First-principles data

We ran HSE on Co₄Ga₃Pb (space group R-3m, rhombohedral) and found that its DOS near E_F (about ±0.2 eV) is 0.330 states/eV per atom. We ran HSE on IrRh₆Cd (space group P4/mmm, tetragonal) and found that its lowest optical phonon frequency at Γ (imaginary shown as negative) is 111.2 cm-1. When germanium carbide (GeC) (space group P3m1, trigonal) (at 5 GPa) is calculated with GFN1-xTB (tight binding), the average volume per atom is 12.1 Å3/atom. We ran DFT-LDA on carbon dioxide (CO₂) (space group P4₂/mnm, tetragonal) (at 1 GPa) and found that its calculated direct gap E_g,dir is 7.427 eV. We ran r²SCAN+D4 on C₄H₉NO₄Se (space group Pc, monoclinic) and found that its ΔH_f is -0.61 eV/atom. When C₄H₁₂F₄O₂S₂Sn₂ (space group P-1, triclinic) (at 1.5 GPa) is calculated with r²SCAN+D3(BJ), the lowest optical phonon frequency at Γ (imaginary shown as negative) is 58.97 cm-1. We ran vdW-DF2 on Cu₅Hg₂Al (space group I4/mmm, tetragonal) (remark: doubtful: it relaxed to a cell whose proportions differ from the given one's by over 8%) and found that its DOS near E_F (about ±0.2 eV) is 0.265 states/eV per atom. When CsPbBr3 (space group Cmcm) is calculated with HSE, the calculated bandgap is 3.66 eV. When PuRu₃B₂ (space group P6/mmm, hexagonal) is calculated with MACE-MPA-0 (machine-learned potential), the average volume per atom is 13.4 Å3/atom. When ZrInAl₂ (space group P4/mmm, tetragonal) is calculated with vdW-DF2, the incompressibility is 72 GPa. When C15 PuPt₂ is calculated with GGA-PBEsol, the DOS near E_F (about ±0.2 eV) is 2.624 states/eV per atom, the near-E_F spin polarization is 86.69 % and the largest atomic spin magnetic moment is 5.114 μ_B. When Sr₂As₂O₂Se₃ (space group C2/m, monoclinic) is calculated with MACE-MPA-0 (machine-learned potential), the ΔH_f is -1.48 eV/atom.